## MoN in P63/mmc, (11-20) surface, 7.1 Å film
LDA results
mean distance to the nearest neighbour: 2.078 Å
distance between the film's outermost nuclei: 5.506 Å
shortest distance between two atoms: 2.022 Å

## tetragonal iron monotelluride in #129, 2D form, 2-layer
PBE+D3(BJ) results
mean distance to the nearest neighbour: 2.555 Å
height between the outermost atoms: 10.09 Å
mean spacing of the layers: 6.393 Å

## TaWSi4 in #65
GGA-PBEsol results
lattice constant a: 4.569 Å
lattice constant b: 7.971 Å
lattice constant c: 4.563 Å

## YTlBr4 in #65, (0 1 0) surface plane, thickness t = 20.9 Å
GGA-PBEsol results
mean distance to the nearest neighbour: 2.834 Å
distance between the film's outermost nuclei: 19.47 Å
shortest distance between two atoms: 2.716 Å

## GeS, sheet
GGA-PBE results
theoretical band gap: 1.26 eV

## orthorhombic barium diiodide, (0 1 0) surface plane, thickness t = 10.9 Å
GGA-PBE results
surface energy: 0.05 J/m2

## tritin tetranitride (Sn3N4) in #141, Al dopant on a Sn site (Al_Sn) (4-fold site), on 1 of 12 sublattice sites
GGA-PBE results
largest spin moment on one atom: 0.085 μB

## Rb2Li2SeS in #11, neutral Se-site vacancy (V_Se), vs. pure elements, 24 atoms/cell
PET-MAD-S 1.6 (machine-learned potential) results
formation energy: 5.45 eV